## 8H-ZnS (P63mc), started as P63mc
evGW@r2SCAN results
calculated band gap: 3.9 eV
experimental value: band gap = 3.83 eV (8H)

## HfCuIn (P-62m), +1.5% biaxial strain in the (0001) plane, other dimensions held
r2SCAN results
calculated band gap: 0.0 eV